First-principles data

[MACE-MPA-0 (machine-learned potential)] ZnCuYLa (space group P4mm): bulk modulus = 54 GPa
[BLYP] NiCrSe₂ (space group P-31m), in the TiCrSe₂ lattice (remark: doubtful): density of states within about 0.4 eV of the Fermi level = 0.607 states/eV per atom, spin polarisation near the Fermi level = 26.94 %, largest spin moment on one atom = 3.484 μB
[DFT-PBEsol] Co₆MoNb (space group P4/mmm): elastic constant C13 = 200.7 GPa, elastic constant C33 = 351.5 GPa, elastic constant C44 = 158.8 GPa, largest spin moment on one atom = 0.945 μB, Poisson's ratio (Hill average) = 0.294, longitudinal speed of sound in a polycrystal = 6.509 km/s
[PET-OMat-S (machine-learned potential)] SnHfO₄ (space group C2/m): volume = 14.2 Å³ per atom
[r²SCAN+D3(BJ)] AgF₂H (space group P6₃/mmc), strained +4.5% in shear between [1-100] and [0001]: lowest optical phonon at the zone centre (negative if imaginary) = 12.84 cm⁻¹, mean electronic relative permittivity = 2.321, long-wavelength refractive index (mean over directions) = 1.523
[PET-OMAD-S+D3(BJ) (machine-learned potential)] CaSrBaAs₂ (space group Cmc2₁) (remark: doubtful: it relaxed to a cell whose proportions differ from the given one's by over 8%): shear modulus (Hill average) = 20.72 GPa, Young's modulus (Hill average) = 52.10 GPa, Poisson's ratio (Hill average) = 0.257, longitudinal speed of sound in a polycrystal = 3.736 km/s, transverse speed of sound in a polycrystal = 2.137 km/s, elastic Debye temperature = 226.6 K
[DFT-PBEsol] WHfCrN₃ (space group P3m1): volume = 9.9 Å³ per atom
[DFT-HSE06] ordered LiMgSb₀.₅As₀.₅ (space group P4mm): energy of formation = -0.65 eV per atom